First-principles data

At the r2SCAN ΔSCF level, an O atom (neighbours Zn at 1.96 Å (which has 4 O), Zn at 1.98 Å (4 O), Zn at 2.01 Å (4 O), In at 2.20 Å (6 O); 2.57 Å from the defect) at an O vacancy (charge 0; the missing O was bonded to 1 Ga and 3 Zn; nearest metals Ga at 1.4 Å, Zn at 1.7 Å, Zn at 2.0 Å, Zn at 2.2 Å and In at 2.9 Å) in amorphous In-Ga-Zn-O (In:Ga:Zn = 1:1:2) (remark: not checked against measurements; a learned potential made the glass) shows an O 1s XPS binding energy shift vs. the mean over O atoms in the defect-free film of -0.14 eV.
At the PBEsol on r2SCAN geometries level, a single Na impurity atom in glassy SiO2 with 1 OH group to 6 Si (charge state +1, E_F at midgap, averaged over the lowest-energy site of each cell) (remark: not checked against measurements; the glass is a bond-switching model) shows a solution energy relative to bulk Na of -1.99 eV and a solution energy referenced to the isolated Na atom of -3.15 eV.
According to rev-vdW-DF2//r2SCAN+rVV10, the reaction I(g) → I(surface) on clean Al(110) surface after uptake of 4.4 I atoms/nm² (surface area of 0.90 nm² per cell) (remark: r2SCAN+rVV10 missed its lab check) has a mean differential reaction energy over the range from zero to this coverage of -2.73 eV.
At the HSE06-D3(BJ)//r2SCAN+rVV10 level, the reaction Mg (adatom) + Al (top layer) → Mg (top layer) + Al (adatom) (an adatom's exchange into the top layer) on clean AlN (11-20) (A = 1.07 nm² per surface cell) (remark: not checked against measurements) shows an energy of reaction of 0.64 eV.
According to LAK on r2SCAN geometries, a Ga atom (bonded to 4 O at 1.81 to 1.92 Å) in gallium zinc oxide (amorphous, 1 Ga per 1 Zn) (defect-free, melt-quenched sample 1) (remark: such values missed their lab check; a learned potential made the glass) has a NQCC C_Q for Ga-71 of -19.8 MHz.
At the harmonic transition-state theory on r2SCAN+rVV10//rev-vdW-DF2 level, the reaction MoO2(acac)2* → MoO(acac)2* + O* on Mo(110) precovered with 9.1 H per nm² (1.75 nm² cell, acac: acetylacetonate) (remark: the same calculation in rev-vdW-DF2 missed its lab check on clean surfaces' barriers; the barrier may be too high, as the path starts above the reactants' lowest state; only an estimate, as no saddle converged; may be too fast, as any rise to the separated fragments isn't counted) shows a log10(k_f/s⁻¹) at 200 °C of 5.6, a log10(k_f/s⁻¹) at 300 °C of 6.9, a log10(k_f/s⁻¹) at 400 °C of 7.7 and a log10 of the reactive sticking coefficient at 300 °C, neglecting site blocking by the layer of 0.0.
According to harmonic transition-state theory on r2SCAN+rVV10//rev-vdW-DF2, surface decomposition of Al(CH3)3Cl* to Al(CH3)3* + Cl* on the Al termination of Al3Ti(110) (remark: the same calculation in rev-vdW-DF2 missed its lab check on barriers; only an estimate, as no saddle converged) has a log10(k_f/s⁻¹) at 200 °C of 10.4, a log10(k_f/s⁻¹) at 300 °C of 11.0, a log10(k_f/s⁻¹) at 400 °C of 11.4 and a log10 of the reverse rate constant in s⁻¹ at 300 °C, per site at unit coverages of 8.4.
At the rev-vdW-DF2 level, the band of the bend of GeH bonded to three Ge (2 modes per cell) at the reacting site before the step PH3(g) → PH2* + H* (at two bonded surface atoms (bare Ge and bare Ge)) on otherwise H-terminated Ge(110) (in-plane cell area of 1.4 nm²) shows an intensity-weighted harmonic frequency ΣI_iω_i/ΣI_i of 546 1/cm.
According to r2SCAN, F at an interstitial site (F_i) in LiNbO3-type lithium tantalate (remark: the spin is unsure; a lower state may be missing) has a number of unpaired electrons (q = -1) of 0.0.
According to rev-vdW-DF2, the dissociation of Al(N(CH3)2)2(Me-amd)* into Al(N(CH3)2)2* and Me-amd* on Al/Sc-terminated Al3Sc(111) (Me-amd: N,N'-dimethylacetamidinate) (remark: this method puts whole depositions too far uphill) has a reaction energy E_rxn, non-interacting separate adsorbates of -0.31 eV.
At the rev-vdW-DF2//r2SCAN+rVV10 level, RuCp2 adsorbed on bare β-Ga2O3(010) (associative (non-dissociative) adsorption at 0.73 nm⁻²) (remark: not checked against measurements; the surface is metastable, as it has a lower form) shows an E_ad (negative values indicate attraction to the surface) of -0.98 eV.
According to LDA, gadolinium–silicon co-doped tetragonal Hf0.5Zr0.5O2 (P42/nmc), on 6.25% and 3.12% of cation sites respectively, with 1.56% of O sites vacant as compensation (cell and ions relaxed to zero stress, single Zr15Hf14Gd2SiO63 SQS cell) (remark: the same calculation in r2SCAN+rVV10 missed its lab check) has an energy relative to the polar orthorhombic Pca2_1 phase of -31.8 meV per formula unit.